Computed values

Crystal; Case; Functional; Remark; Result
amorphous In-Ga-Zn oxide (In:Ga:Zn = 4:2:3); "Zn atom (neighbours O at 1.95, 1.95, 1.98 and 1.99 Å; nearest metal Zn at 2.75 Å; 3.22 Å from the defect) at an O vacancy (charge +2; the missing O was bonded to 1 In, 2 Ga and 1 Zn; nearest metals In at 2.2 Å, Ga at 2.2 Å, Ga at 2.4 Å, Zn at 3.1 Å and Ga at 3.2 Å)"; HSE06 on r2SCAN geometries; "such values missed their lab check; a learned potential made the glass; the structure isn't a minimum in HSE06"; "QCC C_Q for Zn-67 19.6 MHz; EFG tensor asymmetry 0.71"
InGaZnO4 in a low-density amorphous state at 5.53 g/cm³; Zn atom (bonded to 4 O at 1.96 to 2.06 Å), pristine structure from quench run 6; LAK on r2SCAN geometries; "such values missed their lab check; a learned potential made the glass"; QCC C_Q for Zn-67 23.1 MHz